Formula & Space group & Case & Method & Remark & Result \\
\hline
4H-carborundum & P63mc & S_{C}-C_{i}, on the hexagonal site of C, net spin 0 μB at charge +2 and 1 μB at charge +1 & DD-r2SCAN & it has rearranged away from the named sites; the pair isn't bound at some charges; the carrier changes its orbital on the way; such barriers missed their lab check, and real ones can be far lower & classical thermal barrier for hole capture from the 1D configuration-coordinate model, starting charge state +1 0.13 eV; Eb (Marcus), hole capture, q = +1 0.11 eV \\
cubic scandium(III) oxide & - & point defect N_{O}, net spin 1 μB at charge 0 and 0 μB at charge -1 & DD-r2SCAN & such barriers missed their lab check, and real ones can be far lower & Eb,n (classical, CC diagram, q = 0 before capture) 1.47 eV; Marcus barrier for electron capture in charge state 0 1.47 eV; classical thermal barrier for hole capture from the 1D configuration-coordinate model, starting charge state -1 0.71 eV; Eb (Marcus), hole capture, q = -1 0.55 eV \\